Calculated properties

[HSE06 ΔSCF on r2SCAN+rVV10 geometries] bare (001) surface of monoclinic HfO₂, surface Hf atom (bonded to 5 O, and to O of the adsorbate; 0.9 Å below the adsorbate-free surface's top heavy atom) beside intact adsorbed hexafluoroacetylacetone (enol), coverage 0.95 × 10¹⁴ cm⁻² (remark: its lab check passed, but had no case like this; the surface is metastable, as it has a lower form; its calibration, in a metal, may not carry over; at best metastable, as a reacted form is lower; a bond of the surface opens; less sure for a transition metal in a compound): EB(Hf 4f7/2) (adsorbate-free surface E_vac = 0, calibrated to one experimental line) = 22.25 eV